Calculated properties

According to r2SCAN+rVV10, Y2TeSe (R3m) has a colour parameter L* of 68, a CIE a* of 17, a b* of 26 and a colour coordinate C* (CIELAB) of 31. According to r2SCAN+rVV10, BiRhBaAs (P4/nmm) has a colour parameter L* of 73, a CIE a* of 8, a b* of 8 and a colour coordinate C* (CIELAB) of 11.